DFT-r2SCAN predicts that Ru3Ir (space group Pm-3m) has a weighted surface energy of the Wulff shape of 2.81 J/m², a flatness of the crystal's equilibrium form of 1, an elongation of the equilibrium crystal shape of 1, an ECS sphericity of 0.92 and a nanoparticle formation energy (size 5 nm) of 0.338 eV per atom.